Computed values

The (10-10) surface of ReRu (P-3m1) (7.1 Å film) was studied in GGA-PBE, where its mean nearest-neighbour (NN) spacing equals 2.639 Å, its slab thickness between the outermost nuclei equals 5.346 Å and its shortest interatomic distance d_min equals 2.630 Å.

Within SCAN, the (11-20) Ga2AlAsSb2 surface (P3m1, no. 156) (thickness t = 6.4 Å) is found to have a conduction band minimum below the vacuum level of 4.74 eV.

A Mg_In center in InFe3O6 (R3, no. 146) (1/4 substitution) was studied in GGA-PBEsol, where its net μ_spin per cell equals 19 μB and its largest single-site spin moment (m_max) equals 3.458 μB.

Within DFT-LDA, a neutral V_F center in H4NF-I (36-atom supercell) (remark: doubtful: the moment doesn't fit the electron count, so bands are partly filled on this k-mesh) is found to have a net μ_spin per cell of 0.625 μB and a largest single-site spin moment (m_max) of 0.012 μB.

the (110) Mn2CoNi surface (P4/mmm, no. 123) (thickness t = 6.1 Å) was studied in GGA-PBEsol, where its E_surf equals 2.45 J/m².

Within PET-OMat-S+D3(BJ) (machine-learned potential), In substituting for Ge (site 2 of 2) in Ge3SiO8 (C2) (1 in 6) is found to have a ΔE_sub of 3.28 eV.

A (100)-oriented surface of RbGeCl3 (rubidium germanium chloride) (P21/m, no. 11) (thickness t = 10.9 Å) was studied in PBE+D3(BJ), where its ionization energy equals 5.74 eV.

TaSiAs (P4/nmm, no. 129) was studied in GGA-PBEsol, where its density of states within about 0.4 eV of the Fermi energy equals 0.238 states/eV per atom.

A sheet of InS (indium monosulfide) (P63/mmc, no. 194) (number of layers: 4) was studied in PBE+D3(BJ), where its conduction band minimum below the vacuum level equals 4.86 eV.

Within GGA-PBEsol, Cu2InAlSe4 (I-4, no. 82) is found to have an a of 5.663 Å and a unit-cell parameter c of 11.32 Å.

A Si_Ge center in β-germanium nitride (1/12 substitution) was studied in HSE06@PBE, where its calculated widest DOS gap near the Fermi level EF equals 3.527 eV and its calculated energy of the lowest unoccupied state relative to the highest occupied state equals 3.527 eV.

A neutral C_i center in ordered Al0.75In0.25 (I4/mmm, no. 139) (36-atom supercell) was studied in GGA-PBE, where its density of states within about 0.4 eV of the Fermi energy equals 0.431 states/eV per atom.